At the r²SCAN+rVV10 level, NbCrSe5 (space group P21/m) shows a B_0 of 42 GPa.
At the r²SCAN level, In3Au2Hf3 (space group P-62m) shows a B_0 of 121 GPa.